Calculated properties

H interstitial in amorphous In-Ga-Zn-O (In:Ga:Zn = 2:1:1) (defect charge -1, H bridging Ga and In at 1.78 and 2.03 Å respectively, H to nearest O 2.40 Å) was studied in DFT-r2SCAN (remark: a learned potential made the glass; this method's wavenumbers just missed their lab check), where its highest H vibrational frequency in the harmonic approximation equals 1204 cm-1 and its Bader charge of the hydrogen atom equals -0.48 e.
H at an interstitial site in amorphous InGaZnO4 formed by cooling at 270 K/ps (defect charge -1, H bridging Zn and In at 1.62 and 1.77 Å respectively, H to nearest O 2.37 Å) was studied in DFT-r2SCAN (remark: a learned potential made the glass; this method's wavenumbers just missed their lab check), where its highest H vibrational frequency in the harmonic approximation equals 1984 cm-1 and its Bader charge of the hydrogen atom equals -0.42 e.
Within DFT-r2SCAN, an O vacancy holding one H in amorphous In-Ga oxide (In:Ga = 1:1) (charge -1, with H bonded to In at 1.81 Å, and 2.48 Å from the nearest O) (remark: a learned potential made the glass; this method's wavenumbers just missed their lab check) is found to have a highest H vibrational frequency in the harmonic approximation of 1510 cm-1 and a Bader charge of the hydrogen atom of -0.49 e.
an O vacancy holding one H in amorphous In-Ga-Zn oxide (In:Ga:Zn = 5:1:6) (charge +1, with H bonded to In at 1.89 Å, Zn at 1.99 Å, In at 2.40 Å, and 2.62 Å from the nearest O) was studied in DFT-r2SCAN (remark: a learned potential made the glass; this method's wavenumbers just missed their lab check), where its highest H vibrational frequency in the harmonic approximation equals 1226 cm-1 and its Bader charge of the hydrogen atom equals -0.47 e.
H_i in a-Ga-Zn-O (Ga:Zn = 2:1) (defect charge -1, H bridging two Ga at 1.58 and 1.86 Å, H to nearest O 2.42 Å) was studied in DFT-r2SCAN (remark: a learned potential made the glass; this method's wavenumbers just missed their lab check), where its highest H vibrational frequency in the harmonic approximation equals 1910 cm-1 and its Bader charge of the hydrogen atom equals -0.46 e.
Within DFT-r2SCAN, an O vacancy holding one H in amorphous In-Ga-Zn oxide (In:Ga:Zn = 5:1:3) (charge +1, with H bonded to Zn at 1.60 Å, In at 2.05 Å, and 2.66 Å from the nearest O) (remark: a learned potential made the glass; this method's wavenumbers just missed their lab check) is found to have a highest H vibrational frequency in the harmonic approximation of 1598 cm-1 and a Bader charge of the hydrogen atom of -0.46 e.
an H at an O vacancy site in amorphous In Ga oxide with In and Ga in the atomic ratio 1:5 (H sitting 1.54 Å from the Ga it is bonded to, first O neighbour of H at 2.59 Å, defect in the -1 charge state) was studied in DFT-r2SCAN (remark: a learned potential made the glass; this method's wavenumbers just missed their lab check), where its highest H vibrational frequency in the harmonic approximation equals 1997 cm-1 and its Bader charge of the hydrogen atom equals -0.42 e.
Within DFT-r2SCAN, an O vacancy holding one H in amorphous In-Ga-Zn oxide (In:Ga:Zn = 2:1:3) (charge +1, with H bonded to Zn at 1.69 Å, In at 1.96 Å, and 2.78 Å from the nearest O) (remark: a learned potential made the glass; this method's wavenumbers just missed their lab check) is found to have a highest H vibrational frequency in the harmonic approximation of 1342 cm-1 and a Bader charge of the hydrogen atom of -0.44 e.
an O vacancy holding one H in amorphous In-Ga-Zn oxide (In:Ga:Zn = 10:1:1) (charge -1, with H bonded to Zn at 1.65 Å, In at 1.99 Å, and 2.65 Å from the nearest O) was studied in DFT-r2SCAN (remark: a learned potential made the glass; this method's wavenumbers just missed their lab check), where its highest H vibrational frequency in the harmonic approximation equals 1470 cm-1 and its Bader charge of the hydrogen atom equals -0.48 e.
Within DFT-r2SCAN, an O vacancy holding one H in amorphous Ga-Zn oxide (Ga:Zn = 1:1) (charge -1, with H bonded to Ga at 1.66 Å, Zn at 1.84 Å, and 2.47 Å from the nearest O) (remark: a learned potential made the glass; this method's wavenumbers just missed their lab check) is found to have a highest H vibrational frequency in the harmonic approximation of 1524 cm-1 and a Bader charge of the hydrogen atom of -0.47 e.
an H at an O vacancy site in amorphous Ga Zn oxide with Ga and Zn in the atomic ratio 1:5 (defect charge +1, H bridging two Zn at 1.62 and 1.68 Å, H to nearest O 2.57 Å) was studied in DFT-r2SCAN (remark: a learned potential made the glass; this method's wavenumbers just missed their lab check), where its highest H vibrational frequency in the harmonic approximation equals 1819 cm-1 and its Bader charge of the hydrogen atom equals -0.41 e.
Within DFT-r2SCAN, an H at an O vacancy site in amorphous In Zn oxide with In and Zn in the atomic ratio 1:2 (defect charge +1, H bridging two Zn at 1.63 and 1.65 Å, H to nearest O 2.82 Å) (remark: a learned potential made the glass; this method's wavenumbers just missed their lab check) is found to have a highest H vibrational frequency in the harmonic approximation of 1605 cm-1 and a Bader charge of the hydrogen atom of -0.39 e.
Within DFT-r2SCAN, H_i in a-In-Zn-O (In:Zn = 5:1) (charge: -1, H–In bonds: 1.87 Å, 2.02 Å, 2.16 Å, H to nearest O: 2.28 Å) (remark: a learned potential made the glass; this method's wavenumbers just missed their lab check) is found to have a highest H vibrational frequency in the harmonic approximation of 1434 cm-1 and a Bader charge of the hydrogen atom of -0.44 e.
Within DFT-r2SCAN, an O vacancy holding one H in amorphous In-Zn oxide (In:Zn = 1:1) (charge -1, with H bonded to Zn at 1.60 Å, In at 2.02 Å, Zn at 2.09 Å, and 2.44 Å from the nearest O) (remark: a learned potential made the glass; this method's wavenumbers just missed their lab check) is found to have a highest H vibrational frequency in the harmonic approximation of 1724 cm-1 and a Bader charge of the hydrogen atom of -0.47 e.
H interstitial in amorphous In-Ga-Sn-O (In:Ga:Sn = 4:1:1) (defect charge -1, H bridging two In at 1.76 and 2.32 Å, H to nearest O 2.26 Å) was studied in DFT-r2SCAN (remark: a learned potential made the glass; this method's wavenumbers just missed their lab check), where its highest H vibrational frequency in the harmonic approximation equals 1688 cm-1 and its Bader charge of the hydrogen atom equals -0.40 e.
Within DFT-r2SCAN, V_O containing one H in amorphous In_2Ga_3Zn_1O_x (defect charge +1, H bridging Ga and In at 1.62 and 2.25 Å respectively, H to nearest O 2.54 Å) (remark: a learned potential made the glass; this method's wavenumbers just missed their lab check) is found to have a highest H vibrational frequency in the harmonic approximation of 1695 cm-1 and a Bader charge of the hydrogen atom of -0.47 e.